At the DFT (LDA) level, Pb3HfTi2O9 (Pmm2) shows a ΔHf of -2.76 eV/atom.
At the DFT-PBEsol level, VSiC2 (#156) shows a ΔHf of 0.01 eV/atom.